Simulation summary

Y, (0001) film, about 11 Å thick; DFT-PBE; average DOS within approximately ±0.2 eV of the Fermi level: 2.459 states/eV per atom